Calculated properties

With rev-vdW-DF2//r2SCAN+rVV10, we obtain for the reaction GeH4(g) + H* → GeH3* + H2(g) (exchange with a surface group; the molecule's Ge atom gives one of its own H atoms to the leaving group, and takes the surface's) at a surface Ge atom on H-covered Ge(111) (periodic surface cell, 1.25 nm²) (remark: not checked against measurements) an activation barrier (from the adsorbed state) of 1.94 eV, a transition-state energy (relative to the separated reactants) of 1.81 eV, a reverse barrier (from the adsorbed products) of 2.32 eV and an overall barrier (largest rise from any state to a later one, desorption included) of 1.94 eV.
Calculations on Al on Ga's site next to interstitial O in β-Ga2O3 in C2/m (charge +1, at a 6-fold site of Ga and a 3-fold site of O, C1 symmetry, local vibrational mode: the only one, mainly a stretch of O-O) with DFT (r2SCAN) (remark: its lab check passed, but had no case like this) yield an isotope shift of the harmonic wavenumber (¹⁸O in place of ¹⁶O at the defect's O) of -34.0 cm-1 and an isotope shift of the harmonic wavenumber (¹⁸O in place of ¹⁶O at an O 1.33 Å from the defect's O) of -31.3 cm-1.
Calculations on a C atom (bonded to 2 C and 2 Co) of intact adsorbed dicobalt hexacarbonyl tert-butylacetylene on bare C54-TiSi2(001) (coverage 0.64 per nm²) with r2SCAN ΔSCF on r2SCAN+rVV10 geometries (remark: its lab check passed, but had no case like this; the thin slab distorts; the surface is metastable, as it has a lower form; partly dissociated, with a bond stretched by over 18%) yield a core-level C 1s binding energy (from the Fermi level, calibrated to one measured line) of 283.60 eV.
Calculations on Ta on Cd's site in zinc-blende CdTe in F-43m (charge +3, atom: Cd with 4 Te at 2.80 to 3.10 Å, 4.8 Å from the defect) with DFT (r2SCAN) yield a Bader charge of Cd (ground state) of 0.60 e and a change in the Bader charge of Cd (from the perfect crystal) of 0.00 e.
Calculations on TiO2:Sb (rutile, 4 Sb_Ti and 1 V_Ti in 12 formula units) (lowest arrangement found, stress-free, space group Pmm2, the ideal rutile cell's axes a ≤ b, single domain at 0 K and fixed strain) with DFT (PBEsol) (remark: the same calculation in r2SCAN+rVV10 missed its lab check; the rutile cell can't hold a distortion that may lower it; a very soft mode makes the permittivity uncertain along one axis; functionals disagree over twofold along one direction; the cell is polar, so this may be a frozen ferroelectric's response; its symmetry isn't settled; undoped rutile TiO2 comes out much too soft) yield a lower bound on the mean static permittivity of 240, a lower bound on the static permittivity along a of 320, a lower bound on the static permittivity along b of 320 and a static permittivity along c of 81.5.
Calculations on a near-interfacial As vacancy in the HfO2/InAs(001) heterostructure (In-terminated substrate) (site 1.9 Å inside InAs from interface 1, where the upper (001) face of InAs, terminated by cations, meets HfO2, with 4 In nearest neighbours) with HISS (remark: one site in one model; not converged with the cell's size; the same calculation in HSE06 missed its lab check) yield a transition level above valence band of InAs (+3/+1) of 0.34 eV.
Calculations on Cd diffusion via vacancies in Mo in Im-3m (replacing molybdenum, with a molybdenum-site vacancy as its partner) with optB86b-vdW on r2SCAN geometries (remark: the same calculation in r2SCAN missed its lab check on differences between solutes) yield an activation energy of diffusion with equilibrium vacancies of 3.74 eV and an activation energy of diffusion at a fixed vacancy concentration of 0.84 eV.
Calculations on C replacing O complexed with F replacing O in ferroelectric orthorhombic HfO2 (charge +2, spin 1/2, on the O site with 3 Hf at a mean 2.10 Å and the O site with 3 Hf at a mean 2.10 Å, about C1 symmetry, nucleus: Hf with 7 O at 2.04 to 2.21 Å and 1 C at 2.85 Å, 2.85 Å from the atom with the most spin) with hybrid DFT (HSE06) (remark: the electron may be partly the host's own) yield a net spin on the atom (in its Voronoi cell) of 0.009 electrons and a net d spin on the atom (in its PAW sphere) of 0.007 electrons.
Calculations on an O atom (bonded to 3 Ga; 3.68 Å from the defect) at an O vacancy with one H 3.9 Å away (charge -1; as H on metal; the missing O was bonded to 2 Ga and 1 Zn; the metals nearest to the vacant site are Zn at 1.2 Å, Ga at 1.8 Å, Ga at 2.2 Å, Zn at 3.1 Å and Zn at 3.6 Å) in amorphous oxide with a metal composition of In:Ga:Zn = 1:3:2 with HSE06 on r2SCAN geometries (remark: such values missed their lab check; a learned potential made the glass; metals trap two of the electrons, and in HSE06 such forms are almost never as stable as charge +1; includes a lasting rearrangement of the glass) yield a quadrupole coupling C_Q of ¹⁷O of 5.42 MHz.
With DFT (r2SCAN), we obtain for an O atom (bonded to 2 Ga and 2 Zn; 2.72 Å from the defect) at an O vacancy holding two H (charge +2; as one H on metal and a hydroxyl; the missing O was bonded to 2 Ga and 1 Zn; nearest metals Ga at 1.7 Å, Zn at 2.0 Å, Ga at 2.5 Å, Zn at 2.9 Å and Ga at 3.1 Å) in amorphous gallium-zinc oxide (2:1 Ga:Zn) (remark: such values missed their lab check; a learned potential made the glass; includes a lasting rearrangement of the glass) a quadrupole coupling C_Q of ¹⁷O of -4.14 MHz and a field-gradient asymmetry η of 0.32.
With binary-encounter-Bethe (BEB) theory on G0W0 levels//ωB97X-D3(BJ), we obtain for gaseous SiH2(thf) (name: dihydrido(tetrahydrofuran)silicon) (remark: this method missed its lab check) a peak total electron-impact ionization cross section of 17.3 Å².
Calculations on lattice diffusion of S in Rh with DFT (PBEsol) (remark: the same calculation in r2SCAN missed its lab check) yield an activation energy including any defect formation of 2.51 eV.
With harmonic transition-state theory on RPBE//rev-vdW-DF2, we obtain for the reaction Ru(acac)2(CO)2* → Ru(acac)2(CO)* + CO* on Al-terminated RuAl(100) precovered with 1.9 acac per nm² (1.61 nm² cell, acac: acetylacetonate) (remark: any barrier to entering the layer is left out; may be too fast, as any rise to the separated fragments isn't counted) a log10 of the reaction probability per collision from the gas (300 °C, if the layer doesn't block it) of -18.3.
Calculations on a surface Ta atom (bonded to H and 10 Ta, and to C and Al of the adsorbate; 0.1 Å above the adsorbate-free surface's top heavy atom) beside reacted AlMe3 (split into C2H5Al (on Ta), H (on Ta) and CH3 (on Ta)) on pristine Ta(110) (areal coverage of 0.81 per square nanometer) with r2SCAN on r2SCAN+rVV10 geometries (remark: other products may be lower) yield a Bader charge of Ta (ground state) of 0.36 e and a Bader charge of Ta (with the core hole, counting its charge) of -0.40 e.
With DFT (r2SCAN), we obtain for P on Si's site next to a vacancy of Si in zinc-blende SiGe in F-43m (an ordered alloy, net spin 1 μB at charge 0 and 2 μB at charge -1) (remark: the spin is unsure; the same atoms are lower as another defect; such values missed their lab check) a relaxation energy (charge 0, from the geometry of charge -1) of 0.06 eV, a Huang Rhys factor (charge 0, from the geometry of charge -1) of 6.0, an effective phonon energy (charge 0, along the 0/-1 configuration coordinate) of 10 meV, a relaxation energy (charge -1, from the geometry of charge 0) of 0.08 eV, a Huang Rhys factor (charge -1, from the geometry of charge 0) of 7.7 and an effective phonon energy (charge -1, along the 0/-1 configuration coordinate) of 10 meV.
With DFT (r2SCAN), we obtain for an undercoordinated Si site (three C neighbors, one dangling bond) to which S has been added near the boundary between SiO2 and the polar planes of 4H-SiC (interface 1 (SiO2 on the silicon face, (0001), of 4H-SiC), 0.8 Å into the 4H-SiC) (remark: one site in one model; a lower structure may be missing; the passivant also bonds to other atoms; its rebonding leaves an atom further out short of a bond; its depth differs with its charge; the same calculation in HSE06 missed its lab check) a transition level above valence band of 4H-SiC (+1/0) of 0.29 eV.
Calculations on a Cl atom (bonded to Ti of the surface) of reacted SiCl4 (split into Cl3Si (on O and Ti) and Cl (on Ti)) on pristine (101) facet of anatase TiO2 (areal coverage of 0.86 per square nanometer) with HSE06 ΔSCF on r2SCAN+rVV10 geometries (remark: its lab check passed, but had no case like this; other products may be lower) yield a core-level Cl 2p3/2 binding energy (from the vacuum level of the adsorbate-free surface, calibrated to one measured line) of 203.22 eV.
Calculations on a surface Sn atom (bonded to 6 O, and to Zn of the adsorbate; 2.1 Å below the adsorbate-free surface's top heavy atom) beside the adsorbed product of the step O-H* + O-ZnEt* → (O)2Zn* + C2H6 (earlier: ZnEt2 binds at O-H and loses Et as C2H6) on rutile SnO2(110) hydroxylated to 4.7 terminal OH and 4.7 bridging OH per nm² (areal coverage of 0.78 per square nanometer) with r2SCAN ΔSCF on r2SCAN+rVV10 geometries (remark: its lab check passed, but had no case like this; the product may have lower forms) yield a core-level Sn 3d5/2 binding-energy shift (relative to the substrate's own line) of -0.15 eV, an initial-state part of the Sn 3d5/2 shift (relative to the substrate's own line) of -0.30 eV and a final-state (screening) part of the Sn 3d5/2 shift (relative to the substrate's own line) of 0.15 eV.
Calculations on an In atom (bonded to 4 O; to 5 O without the defect; 2.40 Å from the defect) at an O vacancy holding one H (charge +1; as H on metal; the missing O was bonded to 2 In and 2 Zn; nearest metals Zn at 1.9 Å, In at 2.2 Å, In at 2.4 Å, Zn at 2.7 Å and Zn at 3.6 Å) in amorphous In-Zn oxide (In:Zn = 1:5) with LAK on r2SCAN geometries (remark: such values missed their lab check, which had only other elements; a learned potential made the glass) yield a quadrupole coupling C_Q of ¹¹⁵In of -249 MHz.
Calculations on the reaction AlH3(N(CH3)3)* → AlH2(N(CH3)3)* + H* on Al/Ir-terminated IrAl(110) precovered with 15.6 Ir per nm² (1.02 nm² cell) with optB88-vdW//rev-vdW-DF2 (remark: the same calculation in rev-vdW-DF2 missed its lab check on clean surfaces' barriers; the clean surface's value is doubtful) yield an energy of the transition state less that on the clean surface, both relative to the gas of -0.47 eV.
With RPBE//r2SCAN+rVV10, we obtain for the etch step *OH + *OH → *O + H2O(g) (H2O forming from OH and a neighbouring OH; once the site has reacted with 2 HBr) on In2O3(111) (bixbyite, Ia-3, clean surface) (supercell cross-section 1.78 nm²) (remark: not checked against measurements; a better way to the gas may need less; the initial surface may have a lower form) an overall barrier (largest rise from any state to a later one, desorption included) of 1.89 eV.
Calculations on the band of the Si-O stretch of OH bonded to Ir and Si (one mode per cell) at the reacting site after the step O-H* + Ir(EtCp)(cod) → O-Ir(cod)* + EtCpH (cod = 1,5-cyclooctadiene) on α-cristobalite SiO2(101) with 4.9 single silanols per nm² (1.6 nm² cell) with DFT (PBEsol) (remark: not checked against measurements; another conformer than in r2SCAN+rVV10; the product may have lower forms) yield an infrared intensity (per cell, field normal to the surface) of 76 km/mol.
Calculations on scission of surface-bound CNH2 into surface-bound NH2 and a carbon adatom on the Co/Si termination of CoSi2(110) with optB88-vdW//rev-vdW-DF2 (remark: not checked against measurements) yield a reaction energy (each species adsorbed separately) of -0.34 eV.
With ωB97X-D3(BJ), we obtain for the gas-phase protolysis In(NH2)Cl2 + NH3 → In(NH2)2Cl + HCl a In-Cl distance (reacting bond in the first reactant) of 2.30 Å, a In-Cl Mayer bond order (reacting bond in the first reactant) of 1.02, a Hirshfeld charge on the In in the first reactant of 0.68 e, a H-N distance (reacting bond in the second reactant) of 1.01 Å and a H-N Mayer bond order (reacting bond in the second reactant) of 1.00.
Calculations on F bound to the Pt vacancy in Pt-Al compound PtAl2 in Fm-3m (F coordinated by 2 Al) with DFT (r2SCAN) (remark: not checked against measurements; the lowest interstitial has a host atom off its site, which may take a high barrier to reach; in the undisturbed crystal it would dissolve less, bind to vacancies more strongly and perhaps move faster) yield a binding energy of interstitial F to the vacancy (positive if they attract, without zero-point energy) of 1.80 eV and a binding energy of interstitial F to the vacancy (positive if they attract, with zero-point energy) of 1.81 eV.
Calculations on an O vacancy with added NH near the interface of orthorhombic HfO2(100) on amorphous SiO2 (0.3 Å into the orthorhombic HfO2 from interface 1) with hybrid DFT (HSE06) (remark: one site in one model; the passivant doesn't stay bonded at the defect; its depth differs with its charge) yield a net spin moment (charge state +4) of 0.00 μB.
With r2SCAN+rVV10, we obtain for the band of the Si-N stretch of NH2 bonded to Si (the higher in wavenumber of 2 such; 2 modes per cell) at the reacting site after the step N-H* + Hf(NMe2)4 → N-Hf(NMe2)3* + HNMe2 on β-Si3N4(0001) covered with NH2 (6.0 nm⁻²) and NH (6.0 nm⁻²) (supercell cross-section 1.5 nm²) (remark: such values missed their lab check in r2SCAN+rVV10; the product may have lower forms) a harmonic wavenumber (intensity-weighted mean) of 862 cm-1 and a harmonic wavenumber with D in place of H of 819 cm-1.
With DFT (r2SCAN), we obtain for a B interstitial defect in vanadium silicide (VSi2) in P6222 (most stable position, B coordination: 4 Si + 4 V, B precursor: B2H6, by-product: H2) (remark: not checked against measurements) a solution energy (without zero-point energy) of 1.45 eV and a solution energy (with zero-point energy) of 1.13 eV.
Calculations on O bound to the B vacancy in niobium boride (NbB2) in P6/mmm (O coordinated by 1 B) with DFT (r2SCAN) (remark: not checked against measurements; the real crystal is probably full of vacancies, unlike this ideal one) yield a binding energy of interstitial O to the vacancy (positive if they attract, without zero-point energy) of 1.00 eV and a binding energy of interstitial O to the vacancy (positive if they attract, with zero-point energy) of 1.04 eV.
With DFT (r2SCAN), we obtain for Ga on Ni's site in NiSi2 in Fm-3m (remark: not checked against measurements) a solution energy (against bulk Ga and bulk Ni) of 3.74 eV.
With r2SCAN+rVV10, we obtain for the reaction Si-O + H2 → Si-H + H-O of one molecule with one Si-O bond in amorphous Al2SiO5 (at one 1.61 Å bond picked as typical, with the attacked Si bonded to 4 O, and the leaving O to 2 Si at an angle of 144° to the bond) (remark: this method missed its lab check on reaction energies; a learned potential made the glass; the search is unsure in glasses with a metal) a reaction energy (from the free gas and the empty glass, negative if favourable) of 1.52 eV.
Calculations on an O atom (bonded to 1 In at 2.02 Å and 2 Hf at 2.11 to 2.12 Å; 2.4 Å from the defect's centre; 0.3 Å into the amorphous In3GaZn2O8 from the interface) at an O vacancy (charge 0; 0.7 Å into the amorphous In3GaZn2O8 from the interface) in a stack of amorphous HfO2 film on amorphous In3GaZn2O8 with r2SCAN ΔSCF on HSE06 geometries (remark: atoms' shifts narrowly missed their lab check; one small model of the interface) yield a core-level O 1s binding-energy shift (relative to the mean line inside the amorphous In3GaZn2O8 without the defect) of -0.38 eV.